{"compound": "AlN in the layered hexagonal phase, with the layers constrained to be flat", "system": "+2% biaxial strain relative to the wurtzite phase's (0001) plane", "method": "r2SCAN+rVV10", "effective coordination number of Al": 4.0, "average bond distance of Al to its bonded neighbors [Å]": 1.873, "effective coordination number of N": 4.0, "average bond distance of N to its bonded neighbors [Å]": 1.873}
{"compound": "tetragonal (P42/nmc) HfO2 co-doped with Al on 3.12% and Sc on 3.12% of the cation sites, with compensating vacancies on 1.56% of the O sites", "system": "zero pressure, one Hf30AlScO63 SQS", "method": "r2SCAN+rVV10", "remark": "the tetragonal cell is distorted, and is tetragonal only on average", "effective coordination number of Al": 4.0, "average bond distance of Al to its bonded neighbors [Å]": 1.770, "effective coordination number of Hf": 6.7, "average bond distance of Hf to its bonded neighbors [Å]": 2.132, "effective coordination number of Sc": 5.9, "average bond distance of Sc to its bonded neighbors [Å]": 2.127}
{"compound": "layered hexagonal AlN alloyed with Mg and Hf (25% and 25% of the cation sublattice, respectively), flat layers imposed", "system": "zero pressure, one Al24Mg12Hf12N48 SQS", "method": "r2SCAN+rVV10", "effective coordination number of Al": 4.4, "average bond distance of Al to its bonded neighbors [Å]": 1.973, "effective coordination number of Mg": 4.7, "average bond distance of Mg to its bonded neighbors [Å]": 2.122, "effective coordination number of Hf": 4.7, "average bond distance of Hf to its bonded neighbors [Å]": 2.090}
{"compound": "Cr-doped rocksalt AlN with 41.7% of the cation sites substituted", "system": "zero pressure, one Al28Cr20N48 SQS", "method": "r2SCAN+rVV10", "remark": "an electronic state is unsure", "effective coordination number of Al": 6.0, "average bond distance of Al to its bonded neighbors [Å]": 2.036, "effective coordination number of Cr": 6.0, "average bond distance of Cr to its bonded neighbors [Å]": 2.066, "effective coordination number of N": 6.0, "average bond distance of N to its bonded neighbors [Å]": 2.048}
{"compound": "zinc blende Al0.67Sc0.33N with Mg on 2.08% of the cation sites and Hf on 2.08% of the cation sites", "system": "stress-free, one quasi-random Al30Sc16HfMgN48 cell", "method": "r2SCAN+rVV10", "effective coordination number of Al": 4.0, "average bond distance of Al to its bonded neighbors [Å]": 1.912, "effective coordination number of Sc": 4.0, "average bond distance of Sc to its bonded neighbors [Å]": 2.074, "effective coordination number of Mg": 4.0, "average bond distance of Mg to its bonded neighbors [Å]": 2.068}
{"compound": "layered hexagonal AlN alloyed with Ca and Si (8.33% and 8.33% of the cation sublattice, respectively), flat layers imposed", "system": "epitaxially strained to the (0001) plane of the wurtzite phase at -3% biaxial strain, single Al40Ca4Si4N48 SQS", "method": "r2SCAN+rVV10", "effective coordination number of Al": 3.6, "average bond distance of Al to its bonded neighbors [Å]": 1.842, "effective coordination number of Ca": 4.3, "average bond distance of Ca to its bonded neighbors [Å]": 2.257, "effective coordination number of Si": 3.4, "average bond distance of Si to its bonded neighbors [Å]": 1.714}
{"compound": "(Zn, Hf)-codoped w-AlN with Zn on 4.17% and Hf on 4.17% of cation sites", "system": "zero pressure, one Al44Zn2Hf2N48 SQS", "method": "r2SCAN+rVV10", "effective coordination number of Al": 4.0, "average bond distance of Al to its bonded neighbors [Å]": 1.892, "effective coordination number of Zn": 4.0, "average bond distance of Zn to its bonded neighbors [Å]": 2.028, "effective coordination number of Hf": 4.0, "average bond distance of Hf to its bonded neighbors [Å]": 2.030}
{"compound": "sphalerite-type Al0.75Sc0.25N with 6.25% Mg occupancy of the cation sites and a compensating vacancy fraction of 2.08% on the N sites", "system": "zero pressure, one Al33Sc12Mg3N47 SQS", "method": "r2SCAN+rVV10", "effective coordination number of Al": 4.0, "average bond distance of Al to its bonded neighbors [Å]": 1.908, "effective coordination number of Sc": 3.8, "average bond distance of Sc to its bonded neighbors [Å]": 2.058, "effective coordination number of Mg": 3.3, "average bond distance of Mg to its bonded neighbors [Å]": 2.006}